gaseous Nb(SH)3, name: tris(sulfanyl)niobium by B2GP-PLYP-D3(BJ)//ωB97X-D3(BJ) (remark: the singlet is spin-contaminated, so the true gap is probably about twice this; the neutral has a lower form) -> electronic energy of the singlet relative to the triplet 0.28 eV
surface reaction CHC(C)O_ads → CCO_ads + CH_ads over Mo(110) by harmonic transition-state theory on rev-vdW-DF2 (remark: this method missed its lab check on barriers) -> log10 of the forward rate constant in s⁻¹ (200 °C) 7.9, log10 of the forward rate constant in s⁻¹ (300 °C) 8.9, log10 of the forward rate constant in s⁻¹ (400 °C) 9.5, log10 of the backward rate constant in s⁻¹ (300 °C, per site at unit coverages) 0.8
the reaction Ti(NH3)F* → Ti(NH3)* + F* on N/Ti-terminated TiN(100) by harmonic transition-state theory on RPBE//rev-vdW-DF2 -> log10 of the forward rate constant in s⁻¹ (200 °C) 2.4, log10 of the forward rate constant in s⁻¹ (300 °C) 4.4, log10 of the forward rate constant in s⁻¹ (400 °C) 5.8
clean Rh(100), removal of one surface atom as Rh(g), 1.15 nm² cell by r²SCAN+rVV10 (remark: not checked against measurements; an upper bound; its electronic state is in doubt) -> removal energy (at the easiest site found, with any ligands taken from the surface) 6.48 eV